Calculated properties

* a-HfAl2O5, one Ne atom, at one cell's bottleneck, in a ring of 2 Al, 2 Hf and 4 O atoms, centred 1.65 Å from the nearest atom of the undisturbed glass, closest contact Ne to Al 2.15 Å: r2SCAN+rVV10 (remark: a learned potential made the glass) site-to-site jump distance across the barrier 4.7 angstrom, maximum net displacement of a glass atom in the jump over the barrier 0.2 angstrom, ETS − E(shallower site) for that single hop at coarser settings 1.84 eV, hopping barrier for that one jump from its deeper minimum, using coarser settings 2.31 eV
* a-GeSe2, one H2O molecule, at the bottleneck of one simulation cell, centered 2.47 Å from the nearest atom of the unperturbed glass, shortest guest–host contact H···Se 2.38 Å: r2SCAN+rVV10 (remark: a learned potential made the glass; bonds of the glass change; a lower path may be missing; the top is approximate, as no saddle converged) site-to-site jump distance across the barrier 4.6 angstrom, maximum net displacement of a glass atom in the jump over the barrier 1.5 angstrom, ETS − E(shallower site) for that single hop at coarser settings 0.21 eV, hopping barrier for that one jump from its deeper minimum, using coarser settings 0.56 eV
* amorphous H12Si108 (a-Si:H, 10 at.% H), one NH3 molecule, at one cell's bottleneck, in a ring of 16 Si atoms, centred 0.81 Å from the nearest atom of the undisturbed glass, closest contact H to H 1.64 Å: r2SCAN+rVV10 (remark: a learned potential made the glass; for the intact gas, which may also react with the glass) site-to-site jump distance across the barrier 5.6 angstrom, maximum net displacement of a glass atom in the jump over the barrier 0.2 angstrom, ETS − E(shallower site) for that single hop at coarser settings 1.17 eV, hopping barrier for that one jump from its deeper minimum, using coarser settings 1.28 eV
* Si30B8O72 model of borosilicate glass with four B for every 15 Si, one CO2 molecule, at one cell's bottleneck, in a ring of 7 Si, 3 B and 10 O atoms, centred 2.44 Å from the nearest atom of the undisturbed glass, closest contact C to O 2.69 Å: r2SCAN+rVV10 (remark: the glass is a bond-switching model) site-to-site jump distance across the barrier 3.2 angstrom, maximum net displacement of a glass atom in the jump over the barrier 0.3 angstrom, ETS − E(shallower site) for that single hop at coarser settings 0.16 eV, hopping barrier for that one jump from its deeper minimum, using coarser settings 0.50 eV
* a-Y2O3, one Ar atom, at the bottleneck of one simulation cell, centered 1.89 Å from the nearest atom of the unperturbed glass, shortest guest–host contact Ar···O 2.43 Å: r2SCAN+rVV10 (remark: a learned potential made the glass; bonds of the glass change; the gas only turns or shifts at the saddle; the barrier is only a lower bound for its path; a lower path may be missing) site-to-site jump distance across the barrier 0.5 angstrom, maximum net displacement of a glass atom in the jump over the barrier 0.9 angstrom, ETS − E(shallower site) for that single hop at coarser settings 0.34 eV, hopping barrier for that one jump from its deeper minimum, using coarser settings 0.72 eV
* amorphous TiSi2O6, one N2 molecule, at one cell's bottleneck, in a ring of 3 Ti, 4 Si and 7 O atoms, centred 2.21 Å from the nearest atom of the undisturbed glass, closest contact N to O 2.49 Å: r2SCAN+rVV10 (remark: a learned potential made the glass) site-to-site jump distance across the barrier 6.2 angstrom, maximum net displacement of a glass atom in the jump over the barrier 0.7 angstrom, ETS − E(shallower site) for that single hop at coarser settings 0.82 eV, hopping barrier for that one jump from its deeper minimum, using coarser settings 0.95 eV
* amorphous silicon nitride with excess silicon and 13 at.% incorporated H (SiN:H, simulated as Si52N56H16), one Ar atom, at one cell's bottleneck, in a ring of 6 Si and 4 N atoms, centred 1.83 Å from the nearest atom of the undisturbed glass, closest contact Ar to N 2.42 Å: r2SCAN+rVV10 (remark: the glass is a bond-switching model) site-to-site jump distance across the barrier 5.7 angstrom, maximum net displacement of a glass atom in the jump over the barrier 1.4 angstrom, ETS − E(shallower site) for that single hop at coarser settings 1.99 eV, hopping barrier for that one jump from its deeper minimum, using coarser settings 2.66 eV